r²SCAN+U+rVV10 predicts that orthorhombic Bi2 Co1 O7 S1 [Pbcm] has an effective mass of holes in the c direction of 2.0 m₀ and a hole eff. mass (b direction) of 34 m₀. r2SCAN predicts that tetragonal Cu1 Na1 Te1 [P4/nmm] has an energy spacing of the two uppermost valence bands of 0.00 eV. r2SCAN gives orthorhombic Mg3 Sr2 [Cmce] a CIELAB lightness L* of 87, a colour parameter a* of 1, a CIELAB yellow-blue coordinate b* of 8 and a C* (CIELAB color) of 8. r²SCAN+rVV10 gives monoclinic Ag1 Ge1 Sn1 Te3 [P2_1/m] a d_NN(Ge–Te) of 2.71 angstrom, a d_NN(Ag–Te) of 2.78 angstrom and a d_NN(Sn–Te) of 3.03 angstrom.